Computed values

α-quartz SiO2 (space group P3221), C on Si's site next to P on Si's site, charge 0, spin 1/2, about C1 symmetry, nucleus: O with 1 C at 1.35 Å and 1 Si at 1.62 Å, 1.35 Å from the atom with the most spin by r²SCAN on HSE06 geometries (remark: this charge is never the stable one) → quadrupole coupling eQVzz/h of ¹⁷O -9.30 MHz, net spin on the atom (in its Voronoi cell) 0.085 electrons
monoclinic HfO₂ (space group P2₁/c), interstitial Ta atom, charge +2, spin 1/2, about C1 symmetry, nucleus: O with 3 Hf at 2.11 to 2.32 Å and 1 Ta at 2.19 Å, 2.19 Å from the atom with the most spin by HSE06 hybrid DFT (remark: the sign means little, as η is near 1) → quadrupole coupling eQVzz/h of ¹⁷O 2.79 MHz, field-gradient asymmetry η 0.97
α-Al₂O₃ (space group R3̄c), As-on-Al substitution, charge +1, spin 1/2, about C3 symmetry, nucleus: O with 3 Al at 1.87 to 1.99 Å and 1 As at 1.93 Å, 1.93 Å from the atom with the most spin, mean of 3 alike by r²SCAN on HSE06 geometries (remark: this charge is never the stable one) → quadrupole coupling eQVzz/h of ¹⁷O -4.30 MHz, net spin on the atom (in its Voronoi cell) 0.137 electrons
ZnO, vacant Zn site, charge -1, spin 1/2, about Cs symmetry, nucleus: O with 3 Zn at 2.00 to 2.01 Å, with the most spin by r²SCAN on HSE06 geometries → quadrupole coupling eQVzz/h of ¹⁷O -5.74 MHz, net spin on the atom (in its Voronoi cell) 0.519 electrons